Computed values

Cu$_{4}$Al$_{2}$InBS$_{8}$ (C2, No. 5) (biaxial ε$_{∥}$ = +1%, (001) plane) was studied in r²SCAN, where its calculated lowest direct band-gap energy E$_{dir}$ equals 1.731 eV. Within MACE-MPA-0 (machine-learned potential), La2Cu2AlInGa4 (Pmm2) is found to have an enthalpy of formation of -0.52 eV per atom. C$_{5}$H$_{8}$NO$_{3}$PS (P2$_{1}$/c, No. 14) (external pressure of 1.5 GPa) was studied in MACE-MPA-0+D3(BJ) (machine-learned potential) (remark: doubtful: it relaxed to a cell whose proportions differ from the given one's by over 8%; without LO-TO splitting), where its highest-frequency Γ mode without LO–TO splitting equals 3194 cm⁻¹. Within LDA, InSb-I (biaxial ε$_{∥}$ = -1.6%, (110) plane) is found to have a strain-induced change in total energy of 4.809 meV per atom and a mean in-plane normal stress in the tension-positive convention of -1.418 GPa. Within LDA, Li$_{2}$AgTaSe$_{2}$S$_{2}$ (Fmm2, No. 42) is found to have an orientationally averaged effective hole mass (harmonic average) of 1.080 m_0. Within PET-OMat-S (machine-learned potential), Cd2ZnS2Te (P3m1) is found to have a V/N of 27.3 A^3/atom. Nb8Re (I4/mmm) (at 12 GPa) was studied in PBEsol, where its V/N equals 16.2 A^3/atom. RuSi (Fm-3m) was studied in HSE06, where its mean density of states in a window of roughly ±0.2 eV centred on E$_{F}$ equals 0.197 states/eV per atom.